DFT results

Ru3NbTa2GeSi2 in Amm2, #38 by r2SCAN (remark: doubtful: the cell and its end members may not have kept one structure) → mixing energy relative to Ta3Ru3GeSi2 and Nb3Ru3GeSi2 in the P-62m structure -0.872 meV per atom